Simulation summary

Ho2NiSi3 (space group Fmmm, No. 69), (010) facet | the study of adsorption in HSE06+D4 (starting from r²SCAN's structures) | HSE06-D4 adsorption energy of CH3 -0.36 eV